DFT results

At the r2SCAN meta-GGA level, Ba2Au4Ge3Bi (P-4m2) shows an unscreened Drude plasma energy of 4.25 eV, a lowest unscreened intraband plasma energy over electric-field directions of 3.15 eV, a lowest plasmon energy of 11.46 eV, a −Re(ε)/Im(ε) at a wavelength of 633 nm of 0.12, an α_s (opaque sample) of 41 % and a VLT (10 nm film) of 33 %. According to r2SCAN meta-GGA, Ni6InBi (P4/mmm) has an unscreened Drude plasma energy of 2.16 eV, a lowest unscreened intraband plasma energy over electric-field directions of 2.06 eV, a lowest plasmon energy of 15.80 eV, a −Re(ε)/Im(ε) at a wavelength of 633 nm of 0.70, an α_s (opaque sample) of 35 % and a VLT (10 nm film) of 27 %. According to r2SCAN meta-GGA, Mg3In2Sn2 (C2/m) has an unscreened Drude plasma energy of 5.03 eV, a lowest unscreened intraband plasma energy over electric-field directions of 4.28 eV, a lowest plasmon energy of 12.16 eV, a −Re(ε)/Im(ε) at a wavelength of 633 nm of 0.11, an α_s (opaque sample) of 35 % and a VLT (10 nm film) of 12 %. According to r2SCAN meta-GGA, Mg6GaSn (Amm2) has an unscreened Drude plasma energy of 6.37 eV, a lowest unscreened intraband plasma energy over electric-field directions of 5.75 eV, a lowest plasmon energy of 12.01 eV, a −Re(ε)/Im(ε) at a wavelength of 633 nm of 1.5, an α_s (opaque sample) of 16 % and a VLT (10 nm film) of 15 %. According to r2SCAN meta-GGA, Cu5Zn6 (Immm) has an unscreened Drude plasma energy of 8.05 eV, a lowest unscreened intraband plasma energy over electric-field directions of 7.54 eV, a lowest plasmon energy of 12.87 eV, a −Re(ε)/Im(ε) at a wavelength of 633 nm of 3.4, an α_s (opaque sample) of 18 % and a VLT (10 nm film) of 49 %. At the r2SCAN meta-GGA level, PdPtGe2 (Pmn2_1) shows an unscreened Drude plasma energy of 4.66 eV, a lowest unscreened intraband plasma energy over electric-field directions of 4.40 eV, a lowest plasmon energy of 17.97 eV, an α_s (opaque sample) of 44 %, a VLT (10 nm film) of 20 % and a hyperbolic bandwidth of 0.00 eV. At the r2SCAN meta-GGA level, LuPdSn (P-62m) shows an unscreened Drude plasma energy of 3.54 eV, a lowest unscreened intraband plasma energy over electric-field directions of 2.66 eV, a lowest plasmon energy of 14.53 eV, a −Re(ε)/Im(ε) at a wavelength of 633 nm of 0.13, an α_s (opaque sample) of 46 % and a VLT (10 nm film) of 28 %. According to r2SCAN meta-GGA, Ca2La6CoRu (Fm-3m) has an unscreened Drude plasma energy of 2.58 eV, a lowest plasmon energy of 9.84 eV, a −Re(ε)/Im(ε) at a wavelength of 633 nm of 0.11, an α_s (opaque sample) of 40 %, a VLT (10 nm film) of 29 % and an average interband ε₂ between 800 and 2500 nm of 39. According to r2SCAN meta-GGA, Ti4PN2 (Cmcm) has an unscreened Drude plasma energy of 2.92 eV, a lowest unscreened intraband plasma energy over electric-field directions of 2.22 eV, a −Re(ε)/Im(ε) at a wavelength of 633 nm of 0.19, an α_s (opaque sample) of 40 %, a VLT (10 nm film) of 24 % and an average interband ε₂ between 800 and 2500 nm of 46. According to r2SCAN meta-GGA, Sc5Pt2As (I4/mcm) has an unscreened Drude plasma energy of 1.86 eV, a lowest unscreened intraband plasma energy over electric-field directions of 1.65 eV, a lowest plasmon energy of 13.44 eV, a −Re(ε)/Im(ε) at a wavelength of 633 nm of 0.18, an α_s (opaque sample) of 48 % and a VLT (10 nm film) of 38 %. At the r2SCAN meta-GGA level, Au5Al2Sn2 (P-1) shows an unscreened Drude plasma energy of 5.40 eV, a lowest unscreened intraband plasma energy over electric-field directions of 4.79 eV, a lowest plasmon energy of 10.20 eV, a −Re(ε)/Im(ε) at a wavelength of 633 nm of 0.75, an α_s (opaque sample) of 27 % and a VLT (10 nm film) of 21 %. According to r2SCAN meta-GGA, Mg3Ag2Zn4 (C2/m) has an unscreened Drude plasma energy of 6.16 eV, a lowest unscreened intraband plasma energy over electric-field directions of 4.47 eV, a lowest plasmon energy of 10.88 eV, a −Re(ε)/Im(ε) at a wavelength of 633 nm of 0.67, an α_s (opaque sample) of 25 % and a VLT (10 nm film) of 14 %. At the r²SCAN+rVV10 level, SrCa5Bi6 (P2/m) shows an unscreened Drude plasma energy of 3.87 eV, a lowest unscreened intraband plasma energy over electric-field directions of 2.41 eV, a lowest plasmon energy of 13.09 eV, a −Re(ε)/Im(ε) at a wavelength of 633 nm of 0.17, an α_s (opaque sample) of 47 % and a VLT (10 nm film) of 48 %. According to r2SCAN meta-GGA, Zr3Cu4Ga2 (C2/m) has an unscreened Drude plasma energy of 3.13 eV, a lowest unscreened intraband plasma energy over electric-field directions of 2.59 eV, a lowest plasmon energy of 14.30 eV, a −Re(ε)/Im(ε) at a wavelength of 633 nm of 0.12, an α_s (opaque sample) of 45 % and a VLT (10 nm film) of 31 %. At the r2SCAN meta-GGA level, Y2Cu2Ga (C2/c) shows an unscreened Drude plasma energy of 2.77 eV, a lowest unscreened intraband plasma energy over electric-field directions of 2.46 eV, a lowest plasmon energy of 13.13 eV, a −Re(ε)/Im(ε) at a wavelength of 633 nm of 0.59, an α_s (opaque sample) of 38 % and a VLT (10 nm film) of 34 %. At the r2SCAN meta-GGA level, Hf6InN (R-3) shows an unscreened Drude plasma energy of 2.68 eV, a lowest unscreened intraband plasma energy over electric-field directions of 2.55 eV, a lowest plasmon energy of 16.38 eV, an α_s (opaque sample) of 46 %, a VLT (10 nm film) of 26 % and a hyperbolic bandwidth of 0.00 eV.